CoVTe4 in P2/m
functional: r2SCAN+rVV10
electrons per atom (filled shells, Co 3d): 8.0
band centre from the Fermi level (filled shells, Co 3d): -1.64 eV
electrons per atom (filled shells, V 3d): 3.9
band centre from the Fermi level (filled shells, V 3d): -1.58 eV
electrons per atom (filled shells, Te 5s): 1.9
band centre from the Fermi level (filled shells, Te 5s): -11.26 eV

CaCo2SiAs in I4mm
functional: DFT-r2SCAN
electrons per atom (filled shells, Co 3d): 8.0
band centre from the Fermi level (filled shells, Co 3d): -2.01 eV
electrons per atom (filled shells, Si 3p): 3.2
band centre from the Fermi level (filled shells, Si 3p): -3.63 eV
electrons per atom (filled shells, As 4s): 1.6
band centre from the Fermi level (filled shells, As 4s): -12.15 eV

MgCu₆OF₁₁ in P1
functional: r2SCAN+U
electrons per atom (filled shells, Cu 3d): 9.3
band centre from the valence band top (filled shells, Cu 3d): -4.24 eV
electrons per atom (filled shells, O 2p): 5.2
band centre from the valence band top (filled shells, O 2p): -4.51 eV
electrons per atom (filled shells, F 2p): 5.7
band centre from the valence band top (filled shells, F 2p): -5.31 eV

C₁₇H₁₉ClN₂O in P1̄
functional: r2SCAN+rVV10
electrons per atom (filled shells, N 2p): 3.2
band centre from the valence band top (filled shells, N 2p): -4.61 eV
electrons per atom (filled shells, Cl 3p): 5.1
band centre from the valence band top (filled shells, Cl 3p): -3.66 eV

barium gold aluminum germanide (Ba₂Au₂Al₆Ge₃) in I4mm
functional: DFT-r2SCAN
electrons per atom (filled shells, Ge 4s): 1.4
band centre from the Fermi level (filled shells, Ge 4s): -8.39 eV
electrons per atom (filled shells, Ge 4p): 3.4
band centre from the Fermi level (filled shells, Ge 4p): -2.87 eV

lanthanum nickel aluminum silicide (La₂NiAl₆Si₄) in R3̄m
functional: DFT-r2SCAN
electrons per atom (filled shells, La 5d): 2.2
band centre from the Fermi level (filled shells, La 5d): -2.71 eV
electrons per atom (filled shells, La 4f): 0.2
band centre from the Fermi level (filled shells, La 4f): -1.90 eV
electrons per atom (filled shells, Ni 3d): 8.9
band centre from the Fermi level (filled shells, Ni 3d): -2.38 eV

ScMgAg in P-62m
functional: DFT-r2SCAN
electrons per atom (filled shells, Sc 3d): 1.9
band centre from the Fermi level (filled shells, Sc 3d): -1.27 eV
electrons per atom (filled shells, Ag 4d): 9.8
band centre from the Fermi level (filled shells, Ag 4d): -5.42 eV

LaAu₂S₄O₁₆ in C2/m
functional: DFT-r2SCAN
electrons per atom (filled shells, La 5d): 1.0
band centre from the valence band top (filled shells, La 5d): -6.31 eV
electrons per atom (filled shells, La 4f): 0.2
band centre from the valence band top (filled shells, La 4f): -4.55 eV
electrons per atom (filled shells, Au 5d): 9.1
band centre from the valence band top (filled shells, Au 5d): -4.07 eV